DFT results

With PBE+D3(BJ), we obtain for a sheet of CuI (P3m1) (4 layers) a cleavage energy of 0.34 J/m².
Calculations on a 2D sheet of aluminium trichloride (C2/m) (2 layers) with PET-OMAD-S+D3(BJ) (machine-learned potential) yield a cleavage energy of 0.26 J/m².
With DFT (LDA), we obtain for a 2D sheet of Ta<sub>2</sub>ZnS<sub>4</sub> (P-3m1) (2 layers) a cleavage energy of 0.32 J/m².
Calculations on a 2D sheet of ordered W<sub>0.5</sub>Mo<sub>0.5</sub>O<sub>2</sub> (Cm) (5 layers) with PBE+D3(BJ) yield a cleavage energy of 0.50 J/m².
With PBE+D3(BJ), we obtain for a 2D sheet of CdI2-type HfSe<sub>2</sub> (2 layers) a cleavage energy of 0.45 J/m².
With PBE+D3(BJ), we obtain for a 2D sheet of BiSbTe<sub>3</sub> (C2/m) (1 layer) a cleavage energy of 0.46 J/m².
With PET-MAD-S 1.6+D3(BJ) (machine-learned potential), we obtain for a 2D sheet of HfSSe (P3m1) (5 layers) a cleavage energy of 0.35 J/m².
Calculations on a 2D sheet of trigonal SbI<sub>3</sub> (2 layers) with r²SCAN+D3(BJ) yield a cleavage energy of 0.19 J/m².